Ti3V2N5 (Immm) was studied in LAK (remark: doubtful: it includes the strain energy of another functional's geometry), where its ΔH_f equals -1.51 eV per atom. Within DFT-PBEsol, an isolated sheet of MoSe2 (molybdenum diselenide) is found to have an average in-plane Young's modulus of the sheet of 113.5 N/m.